compound  case  functional  remark  elastic constant C44 [GPa]  elastic constant C55 [GPa]  elastic constant C66 [GPa]
polar Pca2₁ orthorhombic HfO2  (011) thin film under -3% epitaxial strain, equal biaxial, single-domain, Cartesian 1 along the longest lattice vector, 3 along +P with fluorite as the zero of polarization  DFT-PBEsol  not checked against measurements  87  103  149
Y,Ta-codoped polar orthorhombic ZrO2 (Pca2₁) with 6.25% Y and 6.25% Ta on the cation sites  (001) film with ε_xx = ε_yy = 0% in the film plane, one quasirandom Zr28Y2Ta2O64 supercell, monodomain, index 1 for the long axis, index 3 for the polarization direction relative to fluorite  DFT (LDA)  not checked against measurements  85  91  128
polar orthorhombic (Pca21) Hf0.5Zr0.5O2 with La on 12.5% of the cation sites and W on 6.25% of the cation sites  stress-free, one quasi-random Hf13Zr13La4W2O64 cell, single domain, axis 1 the long one and 3 along the polarization as counted from fluorite  DFT (LDA)  not checked against measurements  67  64  98
polar orthorhombic (Pca21) HfO2 with In on 6.25% of the cation sites and compensating vacancies on 1.56% of the O sites  stress-free, one quasi-random Hf30In2O63 cell, single domain, axis 1 the long one and 3 along the polarization as counted from fluorite  DFT-PBEsol  not checked against measurements  85  83  117
polar o-Hf0.5Zr0.5O2 with 6.25% of the cations replaced by Ce  (001) film with ε_xx = ε_yy = -2% in the film plane, one quasirandom Hf15Zr15Ce2O64 supercell, monodomain, index 1 for the long axis, index 3 for the polarization direction relative to fluorite  DFT-r2SCAN  not checked against measurements  92  95  141
polar o-Hf0.5Zr0.5O2 with 9.38% of the cations replaced by Ge  at zero stress, single quasirandom Zr15Hf14Ge3O64 supercell without domain walls, tensor axes: 1 long axis, 3 along P (P = 0 in fluorite)  r2SCAN+rVV10  not checked against measurements  78  51  101
polar orthorhombic (Pca21) HfO2 with La on 6.25% of the cation sites and compensating vacancies on 1.56% of the O sites  (001) film at -1% biaxial strain, one quasi-random Hf30La2O63 cell, single domain, axis 1 the long one and 3 along the polarization as counted from fluorite  DFT (LDA)  not checked against measurements  92  93  130
La,Ta-codoped polar orthorhombic ZrO2 (Pca2₁) with 3.12% La and 3.12% Ta on the cation sites  at zero stress, single quasirandom Zr30LaTaO64 supercell without domain walls, tensor axes: 1 long axis, 3 along P (P = 0 in fluorite)  r2SCAN+rVV10  not checked against measurements  86  86  121
polar orthorhombic (Pca21) ZrO2 with Mn on 3.12% of the cation sites and compensating vacancies on 1.56% of the O sites  stress-free, one quasi-random Zr31MnO63 cell, single domain, axis 1 the long one and 3 along the polarization as counted from fluorite  r2SCAN+rVV10  not checked against measurements  81  81  115
Ca-doped polar orthorhombic Hf0.5Zr0.5O2 (Pca2₁) with Ca on 3.12% of cation sites and charge-compensating vacancies on 1.56% of O sites  at zero stress, single quasirandom Zr16Hf15CaO63 supercell without domain walls, tensor axes: 1 long axis, 3 along P (P = 0 in fluorite)  DFT (LDA)  not checked against measurements  86  88  123
polar Pca2₁ orthorhombic Hf0.5Zr0.5O2  (111) film with ε_xx = ε_yy = 0% in the film plane, one quasirandom Hf16Zr16O64 supercell, monodomain, index 1 for the long axis, index 3 for the polarization direction relative to fluorite  r2SCAN+rVV10  not checked against measurements  93  95  135
polar Pca2₁ orthorhombic ZrO2  (011) thin film under -1% epitaxial strain, equal biaxial, single-domain, Cartesian 1 along the longest lattice vector, 3 along +P with fluorite as the zero of polarization  DFT (LDA)  not checked against measurements  87  99  137